- monoclinic La2PtSn2 (space group C2/m, #12), (010) slab, 7.0 Å film: DFT (r2SCAN) work function 3.49 eV
- trigonal Ta5NbC6 (space group P-3m1, #164): r²SCAN+SOC density of electronic states g(E) within roughly 0.4 eV on either side of the Fermi level 0.290 states/eV per atom
- trigonal BiSb5Se9 (space group P31m, #157): PET-MAD-S 1.6+D3(BJ) (machine-learned potential) bulk modulus B0 34 GPa
- Ga2TeS (space group P2/m): HSE06+D3 atomic volume 26.6 Å³/atom
- ThSi2-type yttrium disilicide (space group I41/amd, #141), hafnium incorporated on the yttrium sublattice, 1 in 10: hybrid DFT (HSE06) density of electronic states g(E) within roughly 0.4 eV on either side of the Fermi level 0.332 states/eV per atom
- TiNiSi-type TiPtGe: PET-MAD-S 1.6 (machine-learned potential) lowest optical-branch frequency at the BZ center (negative for an imaginary mode) 57.71 cm^-1
- trigonal MnCoGe (space group P31m, #157), neutral cobalt-site vacancy, 27-atom cell: DFT (r2SCAN) (remark: doubtful: it relaxed to a cell whose proportions differ from the given one's by over 8%) density of electronic states g(E) within roughly 0.4 eV on either side of the Fermi level 0.290 states/eV per atom, spin polarization near EF 7.43 %, total spin moment per cell 39.73 Bohr magnetons, largest atomic spin magnetic moment 3.652 Bohr magnetons
- monoclinic HfTa2Nb2C5 (space group C2/m, #12), (001) slab, 10.0 Å film: DFT (r2SCAN) work function 3.73 eV
- C15 NbCr2 (space group Fd-3m), Sb substituting for Nb, 1 in 8: DFT (r2SCAN) density of electronic states g(E) within roughly 0.4 eV on either side of the Fermi level 0.907 states/eV per atom
- zircon-type ScVO4 (space group I41/amd), (110) surface, 9.6 Å film: DFT (r2SCAN) specific surface energy 0.88 J m⁻²
- monoclinic Ca4PdIn (space group C2/c, #15), (001) slab, 11.2 Å film: rev-vdW-DF2 calculated bandgap energy 0.00 eV
- orthorhombic Cd5ZnSTe5 (space group Pmm2, #25), neutral cadmium-site vacancy (site 2 of 5), 24-atom cell, from the pure elements: DFT (r2SCAN) defect formation enthalpy ΔHf 2.93 eV